Computed values

Calculations on a V_N–F complex near the Si3N4/polar Al0.25Ga0.75N interface (site in Al0.25Ga0.75N, distance to interface 1 = 1.4 Å, Al0.25Ga0.75N(0001) metal face next to Si3N4) with r²SCAN (remark: one site in one model; the same calculation in HSE06 missed its lab check) yield a (+2/0) charge transition level above the VBM of Al0.25Ga0.75N of 2.22 eV.